Calculated properties

partially F-terminated AlN(0001) (three F to every four top Al atoms), surface Al atom (bonded to 3 N, and to F of the adsorbate; 1.7 Å below the adsorbate-free surface's top heavy atom) beside reacted CF2 (split into C (on Al and N) and 2 × F (on Al)), adsorbate coverage of 1.00 per nm²
functional: r2SCAN+rVV10
remark: the slab has an unscreened polarization field; other products may be lower
shortest bond length Al-N: 1.89 Å
longest bond length Al-N: 1.92 Å
bond length Al-F (to the adsorbate): 1.69 Å